Computed values

formula & symmetry & case & method & remark & ionization potential [eV] \\
\hline
B1 Ba1 Bi1 O4 & Pnma & (100) slab, terminated by BiO$_{3}$B over O, from the bulk band edges & hybrid DFT (HSE06) & - & 7.21 \\
MgSe (magnesium selenide) & R3m & (10-14) slab, terminated by Mg over Se, from the bulk band edges & r2SCAN+rVV10 & - & 6.80 \\
cristobalite-like GeSe$_{2}$ & I-42d & (112) slab, terminated by 0.5 Se (out of 2 Se) over Ge, from the bulk band edges & r2SCAN+rVV10 & - & 5.73 \\
α-KGdW$_{2}$O$_{8}$ & - & (11-1) slab, terminated by O over K, from the bulk band edges & DFT (r2SCAN) & - & 7.34 \\
AgZn$_{2}$AlS$_{4}$ (silver zinc aluminum sulfide) & I-42m & (110) slab, terminated by AgAlS$_{2}$ over S, from the bulk band edges & DFT (r2SCAN) & - & 6.17 \\
MnSc2S4 & Fd-3m & (100) surface, ending in half a plane of Mn over Sc2S4, from the bulk band edges & DFT (r2SCAN) & - & 5.84 \\
LaTmO3 & Pnma & (001) surface, ending in 2 O over O, from the bulk band edges & hybrid DFT (HSE06) & 4f levels left out & 6.32 \\
Cd1 Cu2 Se2 Si1 Te2 & Fmm2 & (111) slab, terminated by a half layer of Cd over Te, from the bulk band edges & r2SCAN+rVV10 & - & 4.45 \\
Cl2 Cu3 O4 Sr2 & I4/mmm & (001) slab, terminated by a half layer of Cl over Sr, from the bulk band edges & DFT (r2SCAN) & - & 5.01 \\
Ba2 La1 O6 Sb1 & R-3 & (01-12) slab, terminated by 2 O over LaSb, from the bulk band edges & DFT (r2SCAN) & - & 5.24 \\
AgTi2(PO4)3 & R-3c & (10-14) surface, ending in O over TiO, from the bulk band edges & hybrid DFT (HSE06) & - & 7.71 \\
RbAgUS3 & Cmcm & (010) surface, ending in Rb over 2 S, from the bulk band edges & r2SCAN+rVV10 & - & 2.66 \\
Ni$_{2}$V$_{2}$O$_{7}$ (nickel vanadium oxide) & C2/m & (010) slab, terminated by Ni over 2 O, from the bulk band edges & hybrid DFT (HSE06) & - & 7.82 \\
NbCl4 & C2/m & (100) surface, ending in Cl over Cl and 2 Cl, from the bulk band edges & r2SCAN+rVV10 & - & 6.60 \\
F4 Te1 & P2$_{1}$2$_{1}$2$_{1}$ & (102) slab, terminated by F over a half layer of F, TeF$_{3}$ (out of Te$_{2}$F$_{3}$), F, F, Te$_{2}$F$_{2}$ (out of Te$_{2}$F$_{3}$), F, a half layer of F and F, from the bulk band edges & hybrid DFT (HSE06) & - & 9.19 \\
InTa$_{3}$O$_{9}$ (indium tantalum oxide) & P2$_{1}$/m & (102) slab, terminated by 2 O over O, from the bulk band edges & hybrid DFT (HSE06) & - & 8.16 \\
BiNiO$_{3}$ (bismuth nickel oxide) & P-1 & (112) slab, terminated by O over O and 2 O, from the bulk band edges & r2SCAN+U & - & 6.38 \\
O6 Se2 Sn1 & P2$_{1}$/c & (001) slab, terminated by SeO over O and O, from the bulk band edges & DFT (r2SCAN) & - & 7.44 \\
C$_{20}$H$_{28}$N$_{8}$Na$_{2}$NiO$_{6}$ & P-1 & (012) slab, terminated by N (out of NH) over H (out of 3 H), C (out of C$_{2}$O), H (out of CNH), CN (out of C$_{2}$NH$_{2}$), H (out of CH), C (out of CH), CH$_{2}$ (out of C$_{2}$NH$_{2}$), OH, CN (out of CNH), CO (out of C$_{2}$O), 2 H (out of 3 H), Na, H (out of NH) and C, from the bulk band edges & hybrid DFT (HSE06) & - & 6.12 \\
Na3Ca3AlP4 & P63mc & (10-10) surface, ending in Ca over 2 Na, from the bulk band edges & DFT (r2SCAN) & - & 2.59 \\
LiMnFeF$_{6}$ (lithium manganese iron fluoride) & P321 & (10-10) slab, terminated by a half layer of F over a half layer of F and F, from the bulk band edges & r2SCAN+U & - & 7.53 \\
spinel CdFe2O4 & Fd-3m & (311) surface, ending in half a plane of Fe over 2 O, from the bulk band edges & r2SCAN+U & - & 5.73 \\
Al1 Cu1 S1 Se1 & I2$_{1}$2$_{1}$2$_{1}$ & (110) slab, terminated by CuAlSe$_{2}$ over CuAlS$_{2}$, from the bulk band edges & hybrid DFT (HSE06) & - & 6.20 \\
As1 B1 Si2 & I-42d & (001) slab, terminated by 2 Si over BAs, from the bulk band edges & hybrid DFT (HSE06) & - & 5.36 \\